{"formula": "Ce-doped t-ZrO2 (P42/nmc, 6.25% Ce on cation sites)", "case": "in-plane cell vectors of the polar phase's (111) plane scaled by +3% biaxial strain, own orientation of lowest energy, one special quasi-random Zr30Ce2O64 cell", "xc": "r²SCAN+rVV10", "remark": "the tetragonal cell is distorted, and is tetragonal only on average", "density ρ [g cm⁻³]": 5.983, "effective polar phonon wavenumber [cm-1]": 263}
{"formula": "solid Mo(C10H16Si)(CO)3 (C10H16Si has SMILES Cc1ccc([Si](C)(C)C)cc1)", "case": "P21/c molecular solid, 4 f.u. in each primitive cell, hypothetical packing borrowed from the analogous chromium compound", "xc": "rev-vdW-DF2", "density ρ [g cm⁻³]": 1.597, "length of the crystallographic unique axis [Å]": 17.717}